When a Ga atom (neighbours O at 1.84, 1.86 and 1.89 Å; H at 1.56 Å; nearest metal Ga at 2.78 Å; 1.56 Å from the defect) at an O vacancy holding one H (charge -1; as H on metal; the missing O was bonded to 3 Ga; nearest metals Ga at 1.2 Å, Ga at 1.8 Å, Ga at 2.8 Å, Ga at 2.9 Å and Zn at 3.5 Å) in a-GaZnO (Ga:Zn = 2:1) is calculated with HSE06 ΔSCF on r2SCAN geometries (remark: not checked against measurements; a learned potential made the glass; metals trap two of the electrons; without the cell's charged background, about 0.2 eV higher per unit of positive charge), the Ga 2p chemical shift in binding energy, referenced to the average of all Ga sites in the defect-free film is -0.51 eV.